Computed values

Ag₄PuF₁₀ (I4/m) | r2SCAN | on-site magnetic moment m_Ag -0.32 μ_B | on-site magnetic moment m_Pu 3.50 μ_B
Mg₂ZnRuO₆ (R3) | r2SCAN | on-site magnetic moment m_Ru 1.08 μ_B